First-principles data

TiInSi (space group Cmcm); r2SCAN; dimensionless electron–phonon coupling λel-ph: 0.442; electron mean free path λ (300 K): 7.684 nm
LiPdP (space group F-43m), in the unit cell of CuPdP; r2SCAN; dimensionless electron–phonon coupling λel-ph: 0.723; electron mean free path λ (300 K): 4.914 nm